{"formula": "HgTeCl", "sg": "P-1", "case": "sheet, 4L", "xc": "LDA", "hole mass (harmonic mean over directions) [m_e]": 0.249}
{"formula": "MgTiTa", "sg": "P4/nmm", "case": "(110) surface, 9.2 Å film", "xc": "MS0", "density of states within about 0.2 eV of the Fermi level [states/eV per atom]": 1.060}
{"formula": "Bi2YLa", "sg": "R-3m", "case": "P replacing Bi, 1 of 14 replaced", "xc": "r²SCAN", "density of states within about 0.4 eV of the Fermi level [states/eV per atom]": 0.135}
{"formula": "SnTi6Sb2", "case": "(10-10) film, ~12 Å thick, indexed on the ordered crystal's axes, outermost Ti replaced by Zr", "xc": "GGA-PBEsol", "remark": "doubtful: the cells may be in different spin or electronic states, so their differences needn't come from the stated change", "net moment [μB per atom]": 0.17}